Calculated properties

## CaHfO8V2 (space group #119), temp. 300 K
DFT (r2SCAN) results
cubic forces at classical thermal displacements percent of harmonic: 14
four phonon percent of heat carrying phonons scattering: 7
tunnelling percent of conductivity: 13

## strontium metaniobate (space group #14), CB electrons
r2SCAN + spin-orbit coupling results
Seebeck coefficient at 300 K (doping 1e+18 per cm³): -639 μV/K
Seebeck coefficient at 300 K (doping 1e+19 per cm³): -441 μV/K
Seebeck coefficient at 300 K (doping 1e+20 per cm³): -247 μV/K
Seebeck coefficient at 300 K (doping 1e+21 per cm³): -87 μV/K